{"compound": "As1 Ge2 Pd6", "space_group": "P-62m, no. 189", "method": "r2SCAN", "mean atomic volume [Å3/atom]": 15.2}
{"compound": "As2 Co1 Hf1 Y1", "space_group": "P63mc, no. 186", "method": "r2SCAN", "mean atomic volume [Å3/atom]": 18.7}
{"compound": "C14H14AgN5O3", "space_group": "P2/c", "method": "r²SCAN+rVV10", "mean atomic volume [Å3/atom]": 9.8}
{"compound": "In2 Ni1 Rh1", "space_group": "P4/mmm, no. 123", "method": "r2SCAN", "mean atomic volume [Å3/atom]": 15.9}
{"compound": "K3NbF8", "space_group": "P63mc", "method": "r2SCAN", "mean atomic volume [Å3/atom]": 15.2}
{"compound": "Cl6 Hg1 Mn1 Tl2", "space_group": "C2/m, no. 12", "method": "r²SCAN+U+rVV10", "mean atomic volume [Å3/atom]": 26.2}
{"compound": "ordered Ta0.5Nb2.5Sn", "space_group": "P-4m2, no. 115", "method": "r2SCAN", "mean atomic volume [Å3/atom]": 18.6}
{"compound": "As2 Ca1 Ni2", "space_group": "I4/mmm, no. 139", "method": "r2SCAN", "mean atomic volume [Å3/atom]": 16.3}
{"compound": "MoRh3Al2", "space_group": "P4/mmm", "method": "r2SCAN", "mean atomic volume [Å3/atom]": 13.6}
{"compound": "Al6 W1 Zr1", "space_group": "P4/mmm, no. 123", "method": "r2SCAN", "mean atomic volume [Å3/atom]": 16.0}
{"compound": "ScCo4Sb2", "space_group": "P42/mnm", "method": "r2SCAN", "mean atomic volume [Å3/atom]": 15.7}
{"compound": "HfNbMnCo", "space_group": "F-43m", "method": "r2SCAN", "mean atomic volume [Å3/atom]": 15.0}
{"compound": "Ca1 Ge2 Pt4", "space_group": "P42/mnm, no. 136", "method": "r2SCAN", "mean atomic volume [Å3/atom]": 17.3}
{"compound": "La3 Ru1", "space_group": "Pnma, no. 62", "method": "r2SCAN", "mean atomic volume [Å3/atom]": 31.1}
{"compound": "As4 Hf2 Ni1 Pd3 Zr1", "space_group": "Pm, no. 6", "method": "r2SCAN", "mean atomic volume [Å3/atom]": 17.6}
{"compound": "Am1 O7 Pa2", "space_group": "R-3m, no. 166", "method": "r2SCAN", "mean atomic volume [Å3/atom]": 13.4}
{"compound": "In1 Li2 S4 Tl1", "space_group": "I-4, no. 82", "method": "r2SCAN", "mean atomic volume [Å3/atom]": 23.3}
{"compound": "Ce1 Cu1 K1 Te4", "space_group": "P4/nmm, no. 129", "method": "r²SCAN+rVV10", "mean atomic volume [Å3/atom]": 29.5}
{"compound": "Mn1 Sc2 Zn6", "space_group": "P-3m1, no. 164", "method": "r2SCAN", "mean atomic volume [Å3/atom]": 16.3}
{"compound": "Ca3AgGa2", "space_group": "P4/mmm", "method": "r2SCAN", "mean atomic volume [Å3/atom]": 24.5}
{"compound": "Co5Al2SiB2", "space_group": "P4/mbm", "method": "r2SCAN", "mean atomic volume [Å3/atom]": 9.8}
{"compound": "Cu1 Gd1 Sr1 Te3", "space_group": "Cmcm, no. 63", "method": "r²SCAN+rVV10", "mean atomic volume [Å3/atom]": 29.7}
{"compound": "Ga4 K2 O7", "space_group": "P-31m, no. 162", "method": "r2SCAN", "mean atomic volume [Å3/atom]": 11.9}
{"compound": "Ce3 Rb3 S8 Zr1", "space_group": "R-3m, no. 166", "method": "r²SCAN+rVV10", "mean atomic volume [Å3/atom]": 30.2}